Formula	System	Functional	Remark	Energy change on dissociation at 0 K [eV]
the gas-phase dissociation GaCl(NEt2)⁻ → GaCl⁻ + NEt2	-	ωB97M-V//ωB97X-D3(BJ)	not checked against measurements	2.97
gas-phase dissociation MoF5(NHMe)⁻ → MoF5 + NHMe⁻	-	ωB97M-V//ωB97X-D3(BJ)	not checked against measurements	5.20
gas-phase dissociation ZnCl(OEt)⁻ → ZnCl + OEt⁻	-	ωB97M-V//ωB97X-D3(BJ)	not checked against measurements	2.68
gas-phase dissociation InCl2(OtBu)⁺ → InCl(OtBu)⁺ + Cl	-	ωB97M-V//ωB97X-D3(BJ)	not checked against measurements; the ion is at best metastable	1.99
gas-phase dissociation As(CF3)3⁺ → As(CF3)2⁺ (rearranged) + CF3	-	ωB97M-V//ωB97X-D3(BJ)	not checked against measurements	1.13
HOCO⁻ loss from CF3COOH⁻ to form CF3 in the gas phase	parent molecule: trifluoroacetic acid	ωB97M-V//ωB97X-D3(BJ)	not checked against measurements; the ion is at best metastable	2.37
breakup of the free negative ion TaCl4⁻ into TaCl3 and Cl⁻ fragments	-	ωB97M-V//ωB97X-D3(BJ)	not checked against measurements; a ground state's spin is unsure; spin-contaminated	2.61
gas-phase dissociation SnCl2(NCMe)⁺ → SnCl2 + MeCN⁺	NCMe: acetonitrile	ωB97M-V//ωB97X-D3(BJ)	not checked against measurements	3.99